Crystal	Space group	System	Functional	Result
TaCo2Al	P4/mmm	-	LDA	electronic DOS in a window of about ±0.2 eV centered on the Fermi energy 0.726 states/eV per atom; average Fermi velocity 3.697 10⁵ m/s
LiCu2Si	Fm-3m	at 20 GPa	LDA	electronic DOS in a window of about ±0.2 eV centered on the Fermi energy 0.192 states/eV per atom; average Fermi velocity 11.48 10⁵ m/s
TeS2	R-3m	-1% biaxial strain in the (0001) plane	HSE06+D3	V/N 24.9 Å³ per atom
In2GaAs2Bi	Cm	-	r²SCAN	ΔE_f -0.25 eV/atom